{"formula": "GaP", "case": "Pt_Ga, charge -2, spin 1/2, about Cs symmetry, nucleus: Pt with 4 P at 2.32 to 2.33 Å, part of the defect and with the most spin", "xc": "r2SCAN on HSE06 geometries", "remark": "transition-metal guests' couplings missed their lab check; much of the isotropic part may be the PAW potential's error; the orbital term is left out, and may be large; in a test radical the isotropic part was over 25% off the all-electron value", "isotropic ¹⁹⁵Pt hyperfine coupling a [MHz]": -71.9}